## Rb2ClI (P4/mmm), (110) surface, 5.8 Å film
HSE06@PBE results
conduction band minimum below the vacuum level: 1.42 eV

## Si3Ge2C3 (Fmm2), (110) surface, 4.7 Å film
GGA-PBE results
conduction band minimum below the vacuum level: 4.31 eV

## AgGaSSe (Cc), (010) surface, 4.1 Å film
r²SCAN+rVV10 results
conduction band minimum below the vacuum level: 3.64 eV

## WSeTe, two-dimensional (2D) nanosheet
rev-vdW-DF2 results
remark: doubtful
conduction band minimum below the vacuum level: 4.24 eV

## tetragonal LaSi₂TaO₈ (I4̄m2, #119), (100) face, thickness t = 3.4 Å
GGA-PBE results
conduction band minimum below the vacuum level: 5.00 eV

## rhombohedral InGaAsSb (R3m, #160), (112̄0) face, thickness t = 8.8 Å
GGA-PBEsol results
conduction band minimum below the vacuum level: 3.83 eV

## rhombohedral In₂AsSb (R3m, #160), (112̄0) face, thickness t = 11.2 Å
PBE+D3(BJ) results
conduction band minimum below the vacuum level: 3.98 eV

## MoSTe, substitutional phosphorus on the sulfur site in a sheet, 14.3% P doping
SCAN results
remark: doubtful
conduction band minimum below the vacuum level: 4.17 eV